Q: What does HSE06 give for VZnCd2Ga3 (C2/m)?
A: The formation energy is 0.0 eV/atom.

Task: estimate the PBEsol result for NaCuC2 (P4/mmm).
Answer: formation energy 0.4 eV/atom

Task: estimate the r2SCAN result for a sheet of Hf3Ti2S5Se5 (Cm) (1 layer) (remark: doubtful: it includes the strain energy of another functional's geometry).
Answer: formation energy -1.5 eV/atom

Task: estimate the r2SCAN result for Sr7Ca3 (P-1).
Answer: formation energy 0.0 eV/atom

Task: estimate the r2SCAN+SOC result for Hf3ZrC2N2 (R3m) (remark: doubtful: it includes the strain energy of another functional's geometry).
Answer: formation energy -1.6 eV/atom

Task: estimate the HSE06 result for Fe4Co4PtNi (Amm2) (remark: doubtful: it includes the strain energy of another functional's geometry).
Answer: formation energy -0.1 eV/atom

Task: estimate the PET-OMat-S (machine-learned potential) result for Ag2CuSnS4 (I-4).
Answer: formation energy -0.2 eV/atom

Q: What does WC give for KAuCl2 (C2/m) (remark: doubtful: it includes the strain energy of another functional's geometry)?
A: The formation energy is -1.1 eV/atom.